When hexagonal C₂NNb₃(101̄2) in P6₃/mmc is calculated with r2SCAN, the workfunction is 3.6 eV. When tetragonal AlMoNb₂ in P4₂/mmc is calculated with r2SCAN, the volume per atom is 17 Å³/atom. We ran r2SCAN on triclinic GeOs₂S₄Si in P1 and found that its volume per atom is 17 Å³/atom. We ran r2SCAN+rVV10 on rhombohedral AsGe₂Si in R3̄m and found that its volumetric mass density is 4.62 g/cm^3, its energy above the convex hull of competing phases is 57 meV atom⁻¹, its energy of cohesion is 4.00 eV per atom and its density of states at the Fermi level is 0.01 per eV per atom.